DFT results

Y3ScGeBiS2 (Pm)
functional: r2SCAN meta-GGA
D_calc: 5.675 g/cm3
average nearest-neighbor distance: 2.795 angstrom
unit-cell edge length a: 7.005 angstrom
b: 4.090 angstrom
lattice parameter c: 7.098 angstrom
conventional unit cell angle β: 108.9 °

TaWN (P4/nmm, No. 129)
functional: r2SCAN meta-GGA
D_calc: 16.80 g/cm3
average nearest-neighbor distance: 2.200 angstrom
unit-cell edge length a: 3.085 angstrom
lattice parameter c: 7.872 angstrom
mean distance between the W site and its first-shell neighbors: 2.195 angstrom

Zr2Mo3Ni (R-3m, No. 166)
functional: r2SCAN meta-GGA
D_calc: 8.549 g/cm3
average nearest-neighbor distance: 2.746 angstrom
unit-cell edge length a: 5.159 angstrom
lattice parameter c: 13.37 angstrom
average distance from the Mo site to its 6 nearest neighbors: 2.613 angstrom

Hf2VSn (P4/mmm, No. 123)
functional: r2SCAN meta-GGA
D_calc: 11.21 g/cm3
average nearest-neighbor distance: 2.914 angstrom
unit-cell edge length a: 3.508 angstrom
lattice parameter c: 6.338 angstrom
average distance from the Sn site to its 14 nearest neighbors: 3.173 angstrom

ZrTe2 (P-3m1, No. 164)
functional: DFT (PBEsol)
D_calc: 6.728 g/cm3
average nearest-neighbor distance: 2.881 angstrom
unit-cell edge length a: 3.872 angstrom
lattice parameter c: 6.584 angstrom
average distance from the Zr site to its 6 nearest neighbors: 2.881 angstrom
observed: density 6.38 g/cm³, a = 3.95, c = 6.63 Å (octahedral, metal-rich sample)

USi2 (P6/mmm, No. 191)
functional: DFT (PBEsol)
remark: doubtful: the cell's symmetry or starting geometry may have kept it from a lower structure
D_calc: 10.26 g/cm3
average nearest-neighbor distance: 2.637 angstrom
unit-cell edge length a: 4.509 angstrom
lattice parameter c: 2.705 angstrom
average distance from the Si site to its 11 nearest neighbors: 2.802 angstrom
observed: a = 4.028, c = 3.852 Å (β, hexagonal, X-ray diffraction); USi2 (phase not stated): density 8.98 g/cm³

HfGe2SSe5 (Cm, No. 8)
functional: HSE06+D3
D_calc: 5.686 g/cm3
average nearest-neighbor distance: 2.495 angstrom
unit-cell edge length a: 6.286 angstrom
b: 10.93 angstrom
lattice parameter c: 6.385 angstrom
conventional unit cell angle β: 91.82 °

Pb2Cd2SnSe5 (C2/m, No. 12)
functional: HSE06 hybrid DFT
D_calc: 7.263 g/cm3
average nearest-neighbor distance: 2.899 angstrom
unit-cell edge length a: 13.95 angstrom
b: 4.217 angstrom
lattice parameter c: 10.31 angstrom
conventional unit cell angle β: 119.6 °

MoSn3S7Te (P3m1, No. 156)
functional: r2SCAN+rVV10
D_calc: 4.881 g/cm3
average nearest-neighbor distance: 2.568 angstrom
unit-cell edge length a: 3.612 angstrom
lattice parameter c: 24.21 angstrom
average distance from the Mo site to its 6 nearest neighbors: 2.488 angstrom

LiRuSe3 (R-3)
functional: r2SCAN meta-GGA
D_calc: 5.784 g/cm3
average nearest-neighbor distance: 2.490 angstrom
unit-cell edge length a: 6.604 angstrom
lattice parameter c: 15.73 angstrom
average distance from the Se site to its 5 nearest neighbors: 2.683 angstrom

BaAs2Nb2O9 (I4/mmm, No. 139)
functional: r2SCAN+D3(BJ)
D_calc: 5.845 g/cm3
average nearest-neighbor distance: 2.019 angstrom
unit-cell edge length a: 4.047 angstrom
lattice parameter c: 21.41 angstrom
average distance from the As site to its 4 nearest neighbors: 2.015 angstrom

YTiBr6 (Fm-3m)
functional: r2SCAN meta-GGA
D_calc: 3.353 g/cm3
average nearest-neighbor distance: 2.596 angstrom
unit-cell edge length a: 10.69 angstrom
average distance from the Br site to its 2 nearest neighbors: 2.672 angstrom

Rh7Si (Fm-3m)
functional: DFT (PBEsol)
D_calc: 11.68 g/cm3
average nearest-neighbor distance: 2.659 angstrom
unit-cell edge length a: 7.522 angstrom
average distance from the Si site to its 12 nearest neighbors: 2.659 angstrom

In3Al3PSb5 (Pmm2)
functional: DFT (PBEsol)
D_calc: 6.236 g/cm3
average nearest-neighbor distance: 2.846 angstrom
unit-cell edge length a: 5.430 angstrom
b: 5.614 angstrom
lattice parameter c: 9.304 angstrom
mean distance between the Al site and its first-shell neighbors: 2.943 angstrom

BaNi4InO7 (F-43m, No. 216)
functional: r2SCAN meta-GGA
D_calc: 6.024 g/cm3
average nearest-neighbor distance: 2.002 angstrom
unit-cell edge length a: 8.708 angstrom
average distance from the Ni site to its 4 nearest neighbors: 1.899 angstrom

BaPb (P6_3/mmc, No. 194)
functional: r2SCAN meta-GGA
D_calc: 6.246 g/cm3
average nearest-neighbor distance: 3.442 angstrom
unit-cell edge length a: 5.749 angstrom
lattice parameter c: 6.400 angstrom
average distance from the Pb site to its 8 nearest neighbors: 3.564 angstrom